Computed values

Br4KMnRb (P2_1/m) by r2SCAN+U+rVV10 shifted to the HSE06 gap → refractive index extrapolated to infinite wavelength 1.70, high-frequency dielectric constant ε_∞ 2.88, index of refraction at 589 nm 1.73, long-wavelength birefringence 0.014, birefringence at 589 nm 0.014, Abbe number 33
S2Y (C2/m) by r2SCAN shifted to the HSE06 gap → b-axis refractive index at 589 nm 2.42, 589 nm refractive index for polarization 29° off the c-axis 2.47, refractive index for 589 nm light polarised at an angle of 23° to the a-axis 2.83
Ca2Pd5InGe2 (P4/mbm) by DFT-r2SCAN → bare Drude plasma energy 3.92 eV, minimum principal-axis bare plasma energy ħω_p,min 3.03 eV, lowest plasmon energy 10.88 eV, quasi-static Q_LSPR (−ε_1/ε_2) at 633 nm 0.69, solar absorptance α_s (opaque) 38 %, visible transmittance T_vis at a film thickness of 10 nm 40 %
Ni5P2Sc (Immm) by DFT-r2SCAN → resistivity–mean free path product along the worst axis 18.3 ×10⁻¹⁶ Ω m², transport spin polarization 45 %